compound  symmetry  case  theory  remark  work function [eV]
NbIr₄Al₅(110) surface  P4/mmm  4.2 Å thick  optB88-vdW  -  5.08
BaPdCuSb₂(100) surface  P4/nmm  4.7 Å thick  LDA  -  3.73
LaSb₂(010) surface  P2₁/c  10.9 Å thick  r²SCAN  -  3.71
TiNbRu2  P4/mmm  (110) surface, 8.6 Å film  GAM  -  4.23
Nb2CuSi2  Immm  (100) surface, 5.5 Å film  r²SCAN+SOC  -  4.45
ScSeCl  -  point defect V_{Sc}× in a sheet, simulation box of 36 atoms  GGA-PBEsol  doubtful  6.51
La3Bi7  -  (010) film, about 13 Å thick  BEEF-vdW  -  3.68
MoN₂(112̄0) surface  P6̄m2  11.5 Å thick  GGA-PBEsol  -  3.39